Co6HfSn (space group P4/mmm, No. 123) | PET-OMat-S (machine-learned potential) | E_form -0.1 eV per atom
Al4CdP4Se (space group R3m, No. 160) | AM05 (remark: doubtful: it includes the strain energy of another functional's geometry) | E_form -0.5 eV per atom